DFT results

| Crystal | Space group | Theory | Result |
|---|---|---|---|
| orthorhombic CaO5V2 | Pmmn | r²SCAN+U | gap slope with pressure -12.7 meV/GPa; computed gap slope with log volume 0.89 eV; computed least direct gap slope with log volume 0.72 eV; log moment slope with log volume 0.23; hydrostatic bulk modulus 70.5 GPa |
| monoclinic BiPSr2Zn | P21/m | r²SCAN+rVV10 | gap slope with pressure -44.3 meV/GPa; computed gap slope with log volume 1.55 eV; computed least direct gap slope with log volume -2.60 eV; hydrostatic bulk modulus 35.1 GPa |